{"compound": "B substituting for Si at the Σ3 (112)[1-10] symmetric tilt grain boundary in fluorite CoSi2", "system": "substituting for Si 1.4 Å from the boundary plane, one solute atom per 1.04 nm²", "method": "r2SCAN", "remark": "not checked against measurements", "segregation energy from a substitutional site in bulk CoSi2 (negative if bound) [eV]": -0.60}